{"compound": "amorphous WO3 with 4.1 × 10¹⁴ OH/cm² (model of W native oxide)", "system": "reaction C6H11* + H2 → C6H12 + H* at a full inhibitor layer of 3-hexyne (bound by hexyne + H* → C6H11*; 2.7 per nm²), 1.46 nm² cell, gas at 10 Pa", "method": "transition-state theory on optB88-vdW//r²SCAN+rVV10", "remark": "r2SCAN+rVV10 missed its lab check on layers' densities and losses; an approximate top, which may be no true saddle; one patch of a glass that a learned potential made; with estimated vibrations", "log10[k(250 °C)/s⁻¹] for the adsorbed precursor state reacting": -13.1}
{"compound": "hydroxylated monoclinic ZrO2(-111), with 4.5 bridging OH per nm²", "system": "reaction Ru(acac)2(CO)2 → Ru(acac)2(CO)* + CO (Ru(acac)2(CO)2 = bis(acetylacetonato)dicarbonylruthenium), 1.33 nm² cell, gas at 10 Pa", "method": "transition-state theory on rev-vdW-DF2//r²SCAN+rVV10", "remark": "this method missed its lab check on sticking probabilities; crowded by its periodic images; includes a rearrangement of the surface; the adsorbed molecule has a nearly broken bond; with estimated vibrations", "log10[k(250 °C)/s⁻¹] for the adsorbed precursor state reacting": -11.3}
{"compound": "aminated monoclinic HfO2(001), with 3.8 bridging NH2 and 3.8 bridging OH per nm²", "system": "reaction O-H* + Ru(tmm)(CO)3 → O-Ru(CO)3(tmm·H)* (Ru(tmm)(CO)3 = tricarbonyl(trimethylenemethane)ruthenium), 1.06 nm² cell, gas at 10 Pa", "method": "transition-state theory on ωB97M-V//r²SCAN+rVV10", "remark": "r2SCAN+rVV10 missed its lab check on sticking probabilities; a lower path may exist; a lower, reacted state exists; crowded by its periodic images; the slab has a lower form; with estimated vibrations", "log10[k(250 °C)/s⁻¹] for the adsorbed precursor state reacting": -12.4}
{"compound": "bare NiAl(110)", "system": "reaction MoO2Cl2 → MoOCl2* + O* at a full inhibitor layer of butanethiol (bound by BuSH → C4H9S* + ½ H2; 6.5 per nm²), 0.92 nm² cell, gas at 10 Pa", "method": "transition-state theory on optB88-vdW//r²SCAN+rVV10", "remark": "not checked against measurements; from a constrained structure, not a true saddle; includes a rearrangement of the surface; the inhibitors move aside, over an unknown barrier; the top may be a constrained point on the way into the layer; with estimated vibrations", "log10[k(400 °C)/s⁻¹] for the adsorbed precursor state reacting": -2.2}
{"compound": "amorphous Ta2O5 surface with 4.7 OH per nm², after Ru(cymene)(chd) adsorption via H transfer from O-H* to chd, giving O-Ru(cymene)(chd·H)*", "system": "reaction Ru(cymene)(chd·H)* + H2 → Ru(chd·H)(H2)* + cymene (with the co-reactant's H-H bond parted), 1.27 nm² cell, gas at 10 Pa", "method": "transition-state theory on ωB97M-V//r²SCAN+rVV10", "remark": "not checked against measurements; a lower path may exist; an approximate top, which may be no true saddle; an unconfirmed saddle; one patch of a glass that a learned potential made; the slab has a lower form; with estimated vibrations", "log10[k(250 °C)/s⁻¹] for the adsorbed precursor state reacting": -1.3}
{"compound": "bare W(110)", "system": "reaction [C5H15N2Si]* + Hf(NMe2)4 → NMe2* + [C5H15N2Si]Hf(NMe2)3* (Hf(NMe2)4 = tetrakis(dimethylamido)hafnium) at a full inhibitor layer of tris(dimethylamino)(methyl)silane (bound by SiMe(NMe2)3 → SiC5H15N2* + C2H6N*; 1.3 per nm²), 1.48 nm² cell, gas at 10 Pa", "method": "transition-state theory on optB88-vdW//r²SCAN+rVV10", "remark": "not checked against measurements; from a constrained structure, not a true saddle; with estimated vibrations", "log10[k(250 °C)/s⁻¹] for the adsorbed precursor state reacting": -27.9}
{"compound": "bare Ru(0001) surface", "system": "reaction [C2H3O2]* + TiCl4 → Cl* + [C2H3O2]TiCl3* at a full inhibitor layer of acetic acid (bound by AcOH → C2H3O2* + ½ H2; 7.6 per nm²), less one molecule per cell,, 1.57 nm² cell, gas at 10 Pa", "method": "transition-state theory on rev-vdW-DF2//r²SCAN+rVV10", "remark": "not checked against measurements; from a constrained structure, not a true saddle; with estimated vibrations", "log10[k(250 °C)/s⁻¹] for the adsorbed precursor state reacting": 7.0, "log10 of the reverse rate constant in s⁻¹ at 250 °C": 0.0, "lg(rf / s⁻¹) per site, reverse reaction excluded, T = 250 °C": -0.4}
{"compound": "methylated amorphous SiO2 with 2.8 × 10¹⁴ Si-CH3/cm² and 1.4 × 10¹⁴ OH/cm² (SiOCH model)", "system": "reaction O-H* + Si(nBu)(OH)3 → O-Si(nBu)(OH)2* + H2O (Si(nBu)(OH)3 = butyltrihydroxysilane), 1.45 nm² cell, gas at 10 Pa", "method": "transition-state theory on optB88-vdW//r²SCAN+rVV10", "remark": "r2SCAN+rVV10 missed its lab check on sticking probabilities; one patch of a glass that a learned potential made; the slab may have a lower form", "log10[k(250 °C)/s⁻¹] for the adsorbed precursor state reacting": -2.1}
{"compound": "bare cubic TaN(100), distorted", "system": "reaction MoO2Cl2 → MoO2Cl* + Cl* at a full inhibitor layer of aniline (bound by aniline → C6H6N* + ½ H2; 3.9 per nm²), 1.54 nm² cell, gas at 10 Pa", "method": "transition-state theory on rev-vdW-DF2//r²SCAN+rVV10", "remark": "not checked against measurements; a surface atom is drawn up, over an unknown barrier; from a constrained structure, not a true saddle; its electronic state is in doubt; the adsorbed precursor is ionized, so this holds only at about one per cell; the ideal slab's distortion is peculiar to this cell; the top may be a constrained point on the way into the layer; with estimated vibrations", "log10[k(400 °C)/s⁻¹] for the adsorbed precursor state reacting": 5.6}
{"compound": "amorphous Al2O3 with 7.2 OH per nm², carrying the product of Ru(chd)(CO)3 → Ru(chd)(CO)2* + CO", "system": "reaction Ru(chd)(CO)2* + H2 → RuH(CO)2(chd·H)* (and then RuC8H10O2 leaves to the gas), 1.11 nm² cell, gas at 10 Pa", "method": "transition-state theory on ωB97M-V//r²SCAN+rVV10", "remark": "not checked against measurements; one patch of a glass that a learned potential made; the saddle covers only part of the step; the saddle may be that of another motion; the slab has a lower form; with estimated vibrations", "log10[k(250 °C)/s⁻¹] for the adsorbed precursor state reacting": 4.3}
{"compound": "Si-H/NH-terminated β-Si3N4(0001) (6.0 and 6.0 nm⁻², respectively)", "system": "reaction Si-H* + Ru(dmbd)(CO)3 → Si-Ru(CO)3(dmbd·H)* (Ru(dmbd)(CO)3 = tricarbonyl(2,3-dimethylbutadiene)ruthenium), 1.50 nm² cell, gas at 10 Pa", "method": "transition-state theory on ωB97M-V//r²SCAN+rVV10", "remark": "r2SCAN+rVV10 missed its lab check on sticking probabilities; with estimated vibrations", "log10[k(250 °C)/s⁻¹] for the adsorbed precursor state reacting": -5.6}
{"compound": "bare Mo(110) surface", "system": "reaction Mo(cht)(CO)3 → Mo(cht)(CO)3* (between the inhibitors; Mo(cht)(CO)3 = tricarbonyl(cycloheptatriene)molybdenum) at a full inhibitor layer of bis(dimethylamino)dimethylsilane (bound by SiMe2(NMe2)2 → SiC6H17N2* + ½ H2; 2.0 per nm²), 1.54 nm² cell, gas at 10 Pa", "method": "transition-state theory on rev-vdW-DF2//r²SCAN+rVV10", "remark": "not checked against measurements; from a constrained structure, not a true saddle; the inhibitors move aside, over an unknown barrier; the top may be a constrained point on the way into the layer; with estimated vibrations", "log10[k(250 °C)/s⁻¹] for the adsorbed precursor state reacting": 0.5}
{"compound": "bare TiN(100) surface", "system": "reaction ZrCp(NMe2)3 → Zr(NMe2)3* + C5H5* (ZrCp(NMe2)3 = (cyclopentadienyl)tris(dimethylamido)zirconium), 1.16 nm² cell, gas at 10 Pa", "method": "transition-state theory on rev-vdW-DF2//r²SCAN+rVV10", "remark": "this method missed its lab check on sticking probabilities; crowded by its periodic images; from a constrained structure, not a true saddle; with estimated vibrations", "log10[k(250 °C)/s⁻¹] for the adsorbed precursor state reacting": 2.0}
{"compound": "bare Cu(111) surface", "system": "reaction [C5H4N]* + HfCp2Me2 → Me* + [C5H4N]Hf(C5H5)2Me* (HfCp2Me2 = bis(cyclopentadienyl)dimethylhafnium) at a full inhibitor layer of pyridine (bound by pyridine → C5H4N* + ½ H2; 4.7 per nm²), 1.48 nm² cell, gas at 10 Pa", "method": "transition-state theory on optB88-vdW//r²SCAN+rVV10", "remark": "not checked against measurements; from a constrained structure, not a true saddle; with estimated vibrations", "log10[k(250 °C)/s⁻¹] for the adsorbed precursor state reacting": -38.2}
{"compound": "Si0.5Ge0.5(100) with OH on the Si end and H on the Ge end of each dimer, placed on alternate sides of the row", "system": "reaction MoO2Cl2 → MoOCl2(H)* + O* (in which the surface's Si-Ge bond parts, with what it took from the surface in brackets) at a full inhibitor layer of (dimethylamino)trimethylsilane (bound by SiMe3(NMe2) + H* → SiC3H9* + C2H7N; 3.3 per nm²), less one molecule per cell,, 1.22 nm² cell, gas at 10 Pa", "method": "transition-state theory on rev-vdW-DF2//r²SCAN+rVV10", "remark": "not checked against measurements; a structure isn't fully relaxed; from a constrained structure, not a true saddle; one random arrangement of the alloy; with estimated vibrations", "log10[k(400 °C)/s⁻¹] for the adsorbed precursor state reacting": 2.0}
{"compound": "amorphous MoO3 with 4.1 OH per nm² (a model of molybdenum's native oxide), carrying the product of O-H* + Ru(EtCp)(dmpd) → O-Ru(EtCp)* + Hdmpd", "system": "reaction Ru(EtCp)* + H2 → RuH* + EtCpH, 1.46 nm² cell, gas at 10 Pa", "method": "transition-state theory on HSE06-D3(BJ)//r²SCAN+rVV10", "remark": "not checked against measurements; from a constrained structure, not a true saddle; one patch of a glass that a learned potential made; the precursor's own reaction is doubtful; with estimated vibrations", "log10[k(250 °C)/s⁻¹] for the adsorbed precursor state reacting": 0.0}
{"compound": "Si(100)-(2×1):H with one H per dimer atom", "system": "reaction Ru(acac)2(CO)2 → Ru(acac)(CO)2* + acac* (opening one of the surface's Si-Si bonds; Ru(acac)2(CO)2 = bis(acetylacetonato)dicarbonylruthenium), 2.36 nm² cell, gas at 10 Pa", "method": "transition-state theory on HSE06-D3(BJ)//r²SCAN+rVV10", "remark": "r2SCAN+rVV10 missed its lab check on sticking probabilities; a higher saddle may lie on the way; a lower path may exist; the saddle may be that of another motion; with estimated vibrations", "log10[k(250 °C)/s⁻¹] for the adsorbed precursor state reacting": -2.8}